With DFT (r2SCAN), we obtain for tetragonal Rb₂HgF₄ (space group I4/mmm, No. 139) a CBM effective mass of 0.63 m_e.

Calculations on Au4NBr (space group P-43m) with r2SCAN+rVV10 yield a CBM effective mass of 0.47 m_e.

Calculations on orthorhombic HfWO₅ (space group Pmc2₁, No. 26) (constrained to the TiWO₅ lattice) with DFT (PBEsol) yield a CBM effective mass of 0.97 m_e.

Calculations on tetragonal indium vanadate (space group I4₁/a, No. 88) (constrained to the YVO₄ lattice) with DFT (PBEsol) yield a CBM effective mass of 1.05 m_e.

With DFT (LDA), we obtain for monoclinic hafnium silicate (space group C2, No. 5) a CBM effective mass of 0.66 m_e.

Calculations on tetragonal SrCaTi₂O₆ (space group P4mm, No. 99) with DFT (PBEsol) (remark: doubtful) yield a CBM effective mass of 0.58 m_e.

Calculations on rhombohedral Zn₅STe₄ (space group R3m, No. 160) with DFT (PBEsol) yield a CBM effective mass of 0.11 m_e.

With DFT (PBEsol), we obtain for a nanosheet of WMoS₄ (ε = +1.5% along the shortest lattice translation, zero transverse strain) a CBM effective mass of 0.39 m_e.

Calculations on Hf2Sn2SeS7 (space group P1) (+1% biaxial strain in the (001) plane) with DFT (PBEsol) (remark: doubtful: the gap is so narrow that the bands may be inverted) yield a CBM effective mass of 0.49 m_e.

With PBE+D3(BJ), we obtain for orthorhombic Mo₃WS₈ (space group Imm2, No. 44) (+1.5% [100] uniaxial strain, lateral dimensions fixed) (remark: doubtful) a CBM effective mass of 0.62 m_e.

With DFT (PBE), we obtain for trigonal TiSiC₂ (space group P3m1, No. 156) (remark: doubtful) a CBM effective mass of 0.78 m_e.

With DFT (PBE), we obtain for PbCaZrSnO6 (space group F-43m) (remark: doubtful) a CBM effective mass of 0.37 m_e.